Computed values

r2SCAN+rVV10 run on Tm2SnS4 (Fd-3m) (remark: 4f levels left out) finished: calculated band gap = 1.51 eV
DD-r2SCANH run on Ca5Si2N6 (C2/m) finished: calculated band gap = 4.17 eV
DFT-HSE06 run on CuAl5O8 (F-43m) finished: calculated band gap = 2.74 eV
DFT-HSE06 run on KNaCdTe2 (Pnma) finished: calculated band gap = 2.10 eV
r2SCAN+U run on Ba2BiCoO6 (I4/mmm) finished: calculated band gap = 0.49 eV
DD-RSH-CAM with spin-orbit coupling run on TlIn2F7 (C2/m) finished: calculated band gap = 6.78 eV
DFT-HSE06 run on TlIn5GaO9F3 (P1) finished: calculated band gap = 2.47 eV
HSE06+D3 run on PtP4F12 (I-43m) finished: calculated band gap = 6.43 eV
DFT-r2SCAN run on La6N5F (C2/m) finished: calculated band gap = 0.00 eV
DFT-r2SCAN run on InGaTeO6 (P321) finished: calculated band gap = 2.43 eV
DFT-HSE06 run on Zn19SnTe20 (I-4) finished: calculated band gap = 1.38 eV
DFT-r2SCAN run on KW2O6 (Cmmm) finished: calculated band gap = 0.00 eV
PBE0 run on ordered Ba0.5Ca0.5H2 (P2_1/m) finished: calculated band gap = 3.86 eV
DFT-HSE06 run on GdAg24Rh7F48 (P-1) finished: calculated band gap = 2.78 eV
DD-r2SCANH with spin-orbit coupling run on ordered MgHf0.5Zr0.5N2 (R-3m) finished: calculated band gap = 2.28 eV
DFT-HSE06 run on bismuth iron garnet (Bi3Fe5O12) finished: calculated band gap = 3.18 eV